{"formula": "La₆Mg₅Al", "sg": "Cmmm, orthorhombic", "xc": "r2SCAN meta-GGA", "nearest neighbours (La–Al) [Å]": 3.32, "nearest neighbours (La–Mg) [Å]": 3.38}
{"formula": "YRhNpO₆", "sg": "P3̄1c, trigonal", "xc": "r2SCAN meta-GGA", "nearest neighbours (Rh–O) [Å]": 2.03, "nearest neighbours (Np–O) [Å]": 2.08, "nearest neighbours (Y–O) [Å]": 2.28}
{"formula": "CsCmGeS₄", "sg": "P2₁2₁2₁, orthorhombic", "xc": "r2SCAN+rVV10", "nearest neighbours (Ge–S) [Å]": 2.18, "nearest neighbours (Cm–S) [Å]": 2.83, "nearest neighbours (Cs–S) [Å]": 3.41}
{"formula": "CuFeRhO₄", "sg": "P4₁22, tetragonal", "xc": "r2SCAN+U", "nearest neighbours (Cu–O) [Å]": 1.97, "nearest neighbours (Fe–O) [Å]": 2.02, "nearest neighbours (Rh–O) [Å]": 2.04}